DFT results

| Crystal | Case | Functional | Remark | Infrared intensity (per cell, summed over both in-plane directions) [km/mol] |
|---|---|---|---|---|
| alpha-cristobalite SiO<sub>2</sub> (101) surface carrying 4.9 × 10¹⁴ single silanols/cm² | band of the antisymmetric C-H stretch of CH3 bonded to Si (6 modes per cell) at the reacting site before the step O-SiMe3* + MoO2Cl2 → O-MoO2Cl* + SiMe3Cl (earlier: SiMe3(NMe2) binds at O-H and loses NMe2 as HNMe2), in-plane cell area of 1.6 nm² | DFT-PBEsol | not checked against measurements; rough, from few k-points | 15 |